DFT results

According to r2SCAN on r2SCAN+rVV10 geometries, a surface Ir atom (bonded to O and 9 Ir, and to C of the adsorbate; 1.2 Å below the adsorbate-free surface's top heavy atom; one of 2 alike) beside reacted Mo(CO)6 (split into C5MoO5 (on Ir and O) and CO (on Ir)) on Ir(111)-(2×2) with 0.25 ML of O in fcc sites (adsorbate coverage of 0.98 per nm²) (remark: other products may be lower) has a ground-state partial charge on Ir from Bader analysis of 0.28 e, a Bader charge on Ir in the core-hole state, including the charge of the hole of 0.12 e and a difference between the highest and lowest initial-state Ir 4f7/2 shifts of like atoms of 0.06 eV.